r2SCAN run on SrIrZn3 intermetallic (P4/nmm), 193Ir Mössbauer effect finished: Ir isomer shift relative to Ir metal = 0.53 mm/s
r2SCAN run on Mg8IrPt2 (C2/m), 193Ir Mössbauer spectrum finished: Ir isomer shift relative to Ir metal = 1.00 mm/s
r2SCAN run on Ti4Co3Ir intermetallic (R-3m), 193Ir Mössbauer effect finished: Ir isomer shift relative to Ir metal = 2.30 mm/s
r2SCAN run on BaRhIrGa2 intermetallic (P4/nmm), 193Ir Mössbauer effect finished: Ir isomer shift relative to Ir metal = 1.04 mm/s
r2SCAN run on BaIr2Al3 intermetallic (Cmcm), 193Ir Mössbauer effect finished: Ir isomer shift relative to Ir metal = 0.37 mm/s
r2SCAN run on La2MgIr2 intermetallic (P4/mbm), 193Ir Mössbauer effect finished: Ir isomer shift relative to Ir metal = 2.55 mm/s
r2SCAN run on lanthanum nickel iridium silicide (La2Ni3IrSi4) (P-4m2), 193Ir Mössbauer effect finished: Ir isomer shift relative to Ir metal = 0.57 mm/s
r2SCAN run on Hf2ZrIr2CuAl3 (Amm2), 193Ir Mössbauer spectrum finished: Ir isomer shift relative to Ir metal = 1.63 mm/s
r2SCAN run on Y2Ni3IrAs4 (P-4m2), 193Ir Mössbauer spectrum finished: Ir isomer shift relative to Ir metal = -0.71 mm/s
r2SCAN run on Ba3ZnIrO6 (C2/c), 193Ir Mössbauer spectrum finished: Ir isomer shift relative to Ir metal = -0.81 mm/s
r2SCAN run on Zr4Ni3Ir intermetallic (Pmm2), 193Ir Mössbauer effect finished: Ir isomer shift relative to Ir metal = 2.45 mm/s
r2SCAN run on nickel iridium fluoride (NiIr2F9) (P321), 193Ir Mössbauer effect finished: Ir isomer shift relative to Ir metal = -2.57 mm/s
r2SCAN run on LuIr2 intermetallic (Fd-3m), 193Ir Mössbauer effect finished: Ir isomer shift relative to Ir metal = 1.01 mm/s
r2SCAN run on cesium iridium oxide (CsIrO4) (I41/a), 193Ir Mössbauer effect finished: Ir isomer shift relative to Ir metal = 2.38 mm/s
r2SCAN run on vanadium iridium germanide (V2IrGe) (P21/m), 193Ir Mössbauer effect finished: Ir isomer shift relative to Ir metal = 0.79 mm/s
r2SCAN run on barium iridium silicide (Ba2IrSi) (P-3m1), 193Ir Mössbauer effect finished: Ir isomer shift relative to Ir metal = 1.11 mm/s
r2SCAN run on RhIr2Sn4 intermetallic (R-3m), 193Ir Mössbauer effect finished: Ir isomer shift relative to Ir metal = 0.06 mm/s
r2SCAN run on Cu2IrGa intermetallic (P4/mmm), 193Ir Mössbauer effect finished: Ir isomer shift relative to Ir metal = -0.81 mm/s
r2SCAN run on magnesium rhodium iridium oxide (MgRh2IrO6) (R3), 193Ir Mössbauer effect finished: Ir isomer shift relative to Ir metal = -1.17 mm/s
r2SCAN run on cesium iridium tungsten oxide (CsIrWO6) (Imma), 193Ir Mössbauer effect finished: Ir isomer shift relative to Ir metal = -0.16 mm/s
r2SCAN+rVV10 run on Sr3Ir2Sb3 (Cmcm), 193Ir Mössbauer spectrum finished: Ir isomer shift relative to Ir metal = -0.23 mm/s
r2SCAN run on Cr2IrB2 (Immm), 193Ir Mössbauer spectrum finished: Ir isomer shift relative to Ir metal = 1.10 mm/s
r2SCAN run on Sc4IrIn3 intermetallic (P4/mmm), 193Ir Mössbauer effect finished: Ir isomer shift relative to Ir metal = 1.40 mm/s
r2SCAN run on Ba6IrAg (P-31c), 193Ir Mössbauer spectrum finished: Ir isomer shift relative to Ir metal = 3.10 mm/s